compound	system	functional	remark	result
interstitial O near the a-SiO2/a-InGaZnO4 interface	1.7 Å into the amorphous InGaZnO4 from interface 2, bonded to 1 O at charge +2, bonded to 1 Ga + 1 In + 1 Zn at charge -2	TASK	one site in one model; a metastable level in HSE06; not converged with the cell's size; the same calculation in HSE06 missed its lab check	E(0/-1) − EV, with EV of amorphous InGaZnO4 1.29 eV
Al_Ga near the a-Al2O3/a-InGaZnO4 interface	depth in a-InGaZnO4 = 2.2 Å, relative to interface 1	r²SCAN	one site in one model; includes a wider rearrangement of the stack; the same calculation in HSE06 missed its lab check	E(+2/0) − EV, with EV of amorphous InGaZnO4 0.44 eV